Relaxed structures from a DFT study of interstitial H near the interface of Si2N2O on Si(001)

They can include metastable forms and reference structures, such as a clean host or a free molecule. Learned potentials proposed many of the starting structures, and made any amorphous part.

A periodic cell (H17N100O50Si322, charge -1), relaxed in HSE06:
489
Lattice="11.5491 11.5491 0 -11.5491 11.5491 0 -0.0578 0.2343 28.0609" pbc="T T T"
O -4.207 7.488 0.095
O 7.342 7.489 0.095
N -0.221 0.226 0.167
N -0.222 11.776 0.166
N -8.042 14.873 0.372
N 3.506 14.874 0.37
Si -2.043 3.911 0.732
Si -5.005 11.498 0.677
Si 6.543 11.499 0.678
Si -2.042 15.458 0.731
Si -5.667 7.632 0.862
Si 5.882 7.633 0.862
Si 1.361 7.759 0.911
Si -10.168 11.878 0.895
Si 1.38 11.879 0.893
Si -6.447 15.24 0.944
Si 5.1 15.241 0.944
Si 1.362 19.309 0.911
Si -1.075 7.804 1.015
Si -1.845 11.651 0.981
Si 9.704 11.65 0.982
Si -1.074 19.354 1.017
Si 2.082 4.016 1.145
Si 2.08 15.565 1.144
Si -9.654 9.804 2.042
Si 1.894 9.805 2.04
Si -1.925 5.865 2.098
Si -5.589 9.649 2.095
Si 5.96 9.65 2.096
Si -5.731 13.357 2.127
Si 5.817 13.357 2.127
Si -1.925 17.414 2.097
Si 5.586 5.713 2.194
Si 5.585 17.261 2.194
Si -2.016 2.06 2.257
Si -1.791 9.681 2.258
Si -2.017 13.609 2.257
Si -1.792 21.23 2.26
Si 1.675 2.081 2.415
Si 1.921 5.976 2.37
Si 1.674 13.63 2.415
Si 1.921 17.524 2.369
Si -7.651 9.759 3.378
Si 3.897 9.76 3.378
Si -3.907 5.813 3.455
Si -7.742 13.463 3.492
Si 3.806 13.463 3.493
Si -3.907 17.362 3.455
Si -0.072 5.774 3.607
Si -3.765 9.62 3.569
Si 7.783 9.62 3.57
Si 0.094 9.749 3.62
Si -3.917 13.54 3.601
Si 7.632 13.541 3.6
Si -0.072 17.322 3.606
Si 0.093 21.296 3.621
Si -0.184 2.041 3.748
Si 3.826 5.931 3.695
Si -0.185 13.59 3.748
Si 3.824 17.478 3.693
Si -3.876 3.939 4.905
Si -3.866 7.707 4.913
Si -0.015 7.766 4.919
Si -7.686 7.898 4.915
Si 3.864 7.901 4.915
Si -7.72 11.592 4.89
Si -3.849 11.581 4.914
Si 3.827 11.592 4.891
Si 7.699 11.581 4.914
Si -7.715 15.43 4.87
Si 3.833 15.43 4.871
Si -3.875 15.488 4.906
Si -3.867 19.256 4.914
Si -0.015 19.314 4.92
Si -0.034 0.075 5.017
Si -0.035 11.624 5.018
Si -0.069 3.945 5.055
Si -0.07 15.494 5.056
Si -2.004 3.938 6.342
Si 1.932 3.894 6.275
Si -5.782 7.803 6.295
Si -1.945 7.752 6.296
Si 1.924 7.788 6.274
Si 5.767 7.804 6.297
Si -9.622 11.62 6.3
Si -5.791 11.611 6.258
Si -1.969 11.596 6.338
Si 1.926 11.621 6.302
Si 5.758 11.611 6.257
Si 9.58 11.595 6.337
Si 1.931 15.442 6.276
Si -5.806 15.486 6.252
Si -2.005 15.485 6.343
Si 5.743 15.485 6.251
Si -1.946 19.299 6.297
Si 1.923 19.334 6.275
Si 1.941 5.829 7.614
Si 5.735 5.845 7.636
Si -5.784 13.559 7.612
Si 5.76 13.558 7.612
Si 1.937 17.376 7.616
Si 5.736 17.394 7.633
Si -1.96 5.845 7.69
Si -9.65 9.698 7.659
Si -5.788 9.721 7.661
Si -1.973 9.675 7.685
Si 1.896 9.699 7.661
Si 5.763 9.723 7.663
Si 9.578 9.675 7.685
Si -9.623 13.546 7.655
Si -1.967 13.544 7.671
Si 1.921 13.545 7.658
Si 9.583 13.544 7.668
Si -1.964 17.393 7.691
Si -0.017 2.001 8.996
Si -3.899 5.836 9.024
Si 0.012 5.804 8.983
Si 3.824 5.82 9.016
Si -7.718 9.717 9.02
Si -3.895 9.722 9.049
Si -0.023 9.696 9.023
Si 3.832 9.716 9.018
Si -0.019 13.55 9.003
Si -7.698 13.573 8.995
Si -3.892 13.555 9.019
Si 3.848 13.573 8.996
Si 7.658 13.555 9.014
Si 0.006 17.345 8.984
Si -3.902 17.381 9.027
Si 3.827 17.37 9.01
Si -0.019 21.237 9.021
Si 7.659 9.719 9.052
Si 0.004 7.726 10.322
Si 3.825 7.758 10.333
Si 0.005 19.268 10.322
Si 3.826 19.306 10.331
Si -0.015 0.092 10.362
Si -0.003 3.901 10.396
Si -3.905 7.766 10.354
Si 7.645 7.764 10.356
Si -0.036 11.642 10.37
Si -7.706 11.676 10.367
Si -3.88 11.662 10.405
Si 3.837 11.672 10.365
Si 7.66 11.665 10.405
Si -0.022 15.449 10.404
Si -7.726 15.455 10.418
Si -3.874 15.454 10.417
Si 3.819 15.46 10.412
Si 7.662 15.455 10.41
Si -1.938 7.734 11.633
Si -1.936 19.268 11.635
Si -5.827 7.73 11.705
Si 5.721 7.729 11.707
Si 1.917 7.767 11.695
Si -9.633 11.713 11.718
Si -1.947 11.697 11.744
Si 1.907 11.717 11.709
Si 9.616 11.652 11.723
Si 1.918 19.304 11.693
Si -1.935 3.895 11.759
Si 1.898 3.9 11.811
Si -5.812 11.681 11.77
Si 5.731 11.682 11.77
Si -5.806 15.428 11.789
Si -1.942 15.393 11.787
Si 1.892 15.448 11.797
Si 5.737 15.429 11.787
Si -9.642 9.742 12.948
Si -1.929 9.671 12.927
Si -1.922 21.2 12.943
Si -5.849 9.681 12.985
Si 5.694 9.681 12.985
Si 1.901 9.752 12.955
Si -1.973 17.39 13.044
Si -1.971 5.863 13.055
Si 1.923 5.874 13.11
Si -5.798 17.365 13.109
Si 1.92 17.416 13.112
Si 5.745 17.367 13.106
Si -1.882 1.981 13.172
Si -1.75 13.521 13.25
Si 1.929 13.551 13.229
Si -9.652 13.545 13.258
Si -5.801 13.56 13.258
Si 5.73 13.561 13.254
Si -3.875 9.55 14.201
Si 7.669 9.545 14.199
Si -7.775 9.699 14.333
Si 3.771 9.707 14.339
Si -0.015 9.818 14.271
Si 0.002 21.38 14.274
Si -0.053 5.99 14.387
Si -0.062 17.552 14.382
Si -3.875 5.779 14.457
Si 3.854 5.804 14.501
Si -3.759 13.491 14.48
Si 7.743 13.49 14.511
Si -3.867 17.325 14.46
Si 3.853 17.35 14.505
Si -0.025 2.04 14.684
Si -7.747 13.534 14.696
Si 3.799 13.54 14.703
Si 0.325 13.581 14.981
Si -3.892 11.383 15.58
Si 7.657 11.37 15.585
Si -3.947 7.751 15.72
Si 3.776 7.807 15.713
Si -0.019 7.996 15.663
Si -3.946 19.3 15.722
Si 3.775 19.355 15.713
Si -0.018 19.555 15.662
Si 0.002 4.187 15.843
Si -3.738 3.89 15.889
Si -7.752 11.442 15.903
Si 3.786 11.454 15.907
H 1.618 13.56 15.938
Si -3.729 15.429 15.883
Si -0.002 15.785 15.869
Si -0.109 23.045 15.937
Si -0.132 11.438 15.966
Si 3.811 4.002 16.074
Si 3.8 15.547 16.073
Si -1.996 8.219 16.904
Si -5.701 10.688 16.882
Si 5.837 10.689 16.882
Si -1.994 19.778 16.903
Si -5.895 8.175 17.047
Si 5.655 8.175 17.049
Si 1.858 7.865 17.083
Si 1.856 19.42 17.085
Si -2.196 11.105 17.158
Si 9.364 11.123 17.155
Si -5.647 15.212 17.215
Si 5.886 15.216 17.216
Si -1.822 4.425 17.302
Si 1.803 4.64 17.318
Si -9.718 11.105 17.256
Si 1.816 11.094 17.261
Si -1.829 15.988 17.311
Si 1.796 16.208 17.327
N 1.69 6.298 18.025
N 1.928 9.432 17.991
N -2.461 9.578 18.046
N 9.101 9.597 18.042
O -2.265 12.537 18.006
O 9.286 12.552 18.002
N 1.703 17.871 18.04
N 1.909 21 17.983
H -1.501 3.355 18.267
N -5.464 13.737 18.256
N 6.083 13.74 18.255
H -1.502 14.918 18.276
O -6.221 7.258 18.414
O 5.327 7.253 18.414
O 1.498 3.497 18.48
Si -1.781 6.583 18.456
O 1.509 15.066 18.497
Si -1.784 18.141 18.459
N -9.608 12.207 18.606
N 1.93 12.195 18.62
N -5.244 16.231 18.619
N 6.303 16.234 18.618
Si -5.392 12.04 18.718
Si 6.152 12.042 18.716
N -3.286 7.149 19.097
N -3.289 18.72 19.088
Si 1.733 2.206 19.417
Si 5.503 5.971 19.412
Si 1.732 13.756 19.41
Si 5.502 17.522 19.412
Si -3.249 8.845 19.471
Si 8.303 8.863 19.468
Si -2.701 13 19.481
Si 8.845 13.005 19.481
Si -4.91 14.802 19.499
Si 6.637 14.805 19.497
N -0.526 7.039 19.638
N -6.687 11.213 19.602
N 4.858 11.213 19.601
N -0.528 18.6 19.64
Si 1.118 6.549 19.676
Si 1.671 9.443 19.688
Si -8.228 11.892 19.709
Si 3.313 11.887 19.71
Si 1.118 18.113 19.681
Si 1.662 21.008 19.686
H -3.633 6.669 19.92
O -4.729 9.388 19.935
O 6.819 9.396 19.932
N -4.056 12.026 19.875
N 7.492 12.03 19.872
H -3.646 18.241 19.908
N 4.109 5.131 19.994
O 0.095 9.644 20.036
N -8.177 13.6 19.967
N 3.37 13.595 19.968
N -3.309 14.558 19.961
N 8.239 14.563 19.959
N 4.109 16.682 19.993
O 0.088 21.207 20.037
N 2.111 7.896 20.344
N 2.108 19.465 20.345
O -1.43 12.718 20.445
O 10.118 12.72 20.442
N -9.017 10.629 20.612
N 2.54 10.613 20.616
Si -0.698 8.393 20.714
Si -6.032 10.016 20.748
Si 5.513 10.018 20.745
Si -7.43 14.964 20.657
Si 4.115 14.963 20.652
Si -0.701 19.952 20.715
N 1.343 5.307 20.781
O -5.29 6.474 20.824
O -5.84 14.666 20.839
O 5.706 14.668 20.837
N 1.342 16.87 20.785
O -5.287 18.021 20.823
N 0.807 2.489 20.933
N -2.315 8.794 20.934
N 0.805 14.043 20.931
N -2.316 20.354 20.933
Si 2.999 5.473 21.238
Si 3 17.025 21.237
N -6.819 8.597 21.436
N 4.731 8.594 21.435
Si -0.706 2.068 21.584
Si -4.057 11.886 21.588
Si 7.49 11.888 21.587
Si -0.704 13.618 21.584
Si -3.118 3.26 21.67
Si -3.118 14.806 21.672
O -1.508 3.492 21.779
Si 1.344 3.897 21.785
Si 3.08 8.129 21.804
O -1.509 15.041 21.782
Si 1.341 15.452 21.78
Si 3.08 19.684 21.804
N 3.061 3.879 21.876
N 3.057 15.43 21.871
N -5.524 11.139 21.992
N 6.023 11.141 21.99
H -3.856 4.433 22.117
Si 5.907 7.45 22.099
Si -5.643 7.451 22.1
H -3.859 15.978 22.118
O -0.037 8.174 22.186
O -0.038 19.733 22.186
Si -9.125 10.778 22.285
Si 2.424 10.77 22.288
N -2.841 10.977 22.34
N 8.704 10.98 22.341
N 3.068 6.58 22.512
Si -2.864 9.293 22.473
Si 8.684 9.296 22.474
N -3.51 13.316 22.484
N 8.038 13.319 22.482
N 3.069 18.134 22.51
N -4.378 8.471 22.737
N 7.172 8.47 22.736
O -7.936 11.719 22.748
O -10.468 11.434 22.841
O 1.082 11.431 22.84
O 3.612 11.709 22.759
N 2.581 9.246 22.989
N -8.966 9.255 22.988
N -0.798 1.422 23.206
Si -6.414 11.873 23.228
Si 5.135 11.871 23.23
N -0.796 12.97 23.205
N 0.8 4.258 23.434
Si -2.41 12.266 23.401
Si 9.136 12.269 23.402
N -6.384 13.583 23.395
N 5.165 13.581 23.392
H -5.51 14.088 23.405
H 6.037 14.088 23.395
N 0.801 15.811 23.433
N -6.166 6.391 23.469
N 5.384 6.39 23.468
H -4.761 8.811 23.618
H 6.79 8.805 23.62
Si -0.46 8.068 23.745
Si -0.459 19.621 23.745
Si 0.81 1.092 23.886
O -3.604 6.051 23.873
N -1.817 9.128 23.91
Si 0.812 12.64 23.884
O -3.603 17.6 23.872
N -1.819 20.68 23.911
Si 3.776 5.976 23.988
N -1.025 6.495 23.955
N -9.356 13.685 23.964
N 2.194 13.684 23.961
Si 3.775 17.526 23.986
N -1.024 18.048 23.954
Si -7.684 14.158 24.303
Si 3.865 14.158 24.3
N 3.49 4.32 24.443
Si -0.238 5.095 24.424
N 3.491 15.869 24.439
Si -0.236 16.648 24.424
Si -5.023 5.981 24.62
Si 2.18 9.347 24.643
Si -5.022 17.529 24.62
Si 2.182 20.901 24.642
Si 1.885 3.691 24.678
Si 1.885 15.238 24.672
Si -2.346 5.938 24.837
N 0.868 8.203 24.846
N -6.136 11.36 24.826
N 5.42 11.36 24.827
Si -2.345 17.489 24.836
N 0.87 19.758 24.844
H -9.799 10.685 24.942
H 1.745 10.679 24.941
N -3.019 11.579 24.905
N 8.53 11.581 24.907
N -1.677 4.354 25.03
N -1.676 15.905 25.03
H -6.353 10.424 25.138
H 5.204 10.424 25.14
Si -2.339 10.044 25.274
Si 9.208 10.046 25.275
O -5.001 16.042 25.261
O 6.547 16.043 25.262
N 3.205 6.795 25.402
O -10.991 12.266 25.446
O 0.561 12.266 25.445
N 3.204 18.344 25.402
O -8.112 9.302 25.744
O 3.434 9.303 25.746
O -5.112 7.141 25.765
O 6.437 7.139 25.765
N 0.691 5.51 25.861
Si 1.51 6.975 25.869
N 0.686 17.066 25.865
Si 1.509 18.528 25.869
N -7.424 13.629 25.971
N 4.125 13.63 25.969
O -3.457 9.198 26.111
O 8.089 9.2 26.11
Si -6.126 12.537 26.07
Si 5.423 12.537 26.07
N -4.68 13.514 26.145
N 6.869 13.515 26.147
O -2.645 6.686 26.248
O -2.644 18.237 26.247
N 1.638 3.234 26.344
O -1.135 10.496 26.278
N -1.753 13.293 26.331
N 9.796 13.294 26.335
N 1.638 14.788 26.339
O -1.137 22.045 26.28
Si -3.288 12.536 26.371
Si 8.26 12.537 26.374
Si -1.784 3.437 26.46
Si -0.573 12.03 26.54
Si 10.976 12.03 26.543
Si -1.784 14.986 26.457
Si -3.85 7.718 26.603
Si -4.666 15.176 26.616
Si 6.882 15.178 26.616
Si -3.85 19.268 26.602
Si 3.537 7.947 26.652
Si 3.538 19.497 26.65
Si 2.943 13.982 27.15
Si -8.605 13.979 27.153
Si 0.804 4.413 27.26
Si 0.804 15.965 27.258
N -3.171 3.884 27.382
N 1.977 7.66 27.391
N -3.171 15.432 27.38
N 1.978 19.213 27.391
O -6.097 11.681 27.465
O 5.451 11.682 27.466
O -5.753 15.767 27.612
O 5.796 15.769 27.612
N -0.756 3.991 27.704
O -6.85 8.017 27.735
O 4.698 8.018 27.736
H -1.538 8.169 27.664
N -0.755 15.538 27.703
H -1.538 19.72 27.666
O -9.143 12.562 27.796
O 2.404 12.565 27.794
N -3.406 11.846 28.007
N 8.142 11.846 28.009
